| compound | space group | case | functional | computed direct gap Eg,dir [eV] |
|---|---|---|---|---|
| tetragonal SnTiSr2O6 | I4/m | uniaxial strain ε = +1% along [001] | HSE06 hybrid DFT | 4.361 |